Calculated properties

We ran HSE on tetragonal Sc-Ni-In compound Sc3NiIn2 [P4/mmm] (remark: doubtful: it includes the strain energy of another functional's geometry) and found that its heat of formation is -0.5 eV per atom.